Simulation summary

Calculations on Cr2HfTiN4 (space group P2/m) with r²SCAN (remark: doubtful) yield an electronic density of states near the Fermi level (within about 0.2 eV) of 0.240 states/eV per atom, a spin polarization near E<sub>F</sub> of -71.34 % and a largest on-site spin moment of 2.574 μB.
Calculations on YSc4N5 (space group I4/m) with WC yield a calculated band gap of 0.00 eV.
With PBE, we obtain for monoclinic LuO<sub>7</sub>ScSi<sub>2</sub> (space group C2, no. 5) (at 2 GPa) a calculated min. direct gap of 4.857 eV.
Calculations on rhombohedral C<sub>2</sub>CdO<sub>6</sub>Zn (space group R-3, no. 148) with HSE06 yield a calculated band gap of 5.38 eV.
With PBE0@PBE, we obtain for tetragonal Hf<sub>2</sub>O<sub>8</sub>SiSn (space group I-4m2, no. 119) (+2% (001) biaxial strain, out-of-plane dimension fixed) a calculated min. direct gap of 5.906 eV.
With PBEsol, we obtain for orthorhombic yttrium monoaluminate (space group Imma, no. 74) an enthalpy of formation of -3.45 eV atom⁻¹. In the lab, YAlO3 (perovskite, Pnma) shows a formation enthalpy of -1813.4 kJ/mol (298 K).
With PBE, we obtain for antifluorite Mg2Ge (space group Fm-3m) a volume per atom of 22.0 Å³ per atom.
Calculations on monoclinic chromous iodide (space group P2<sub>1</sub>, no. 4) ([100] axis strained uniaxially by -3%) with HSE06 yield a calculated band gap of 2.11 eV.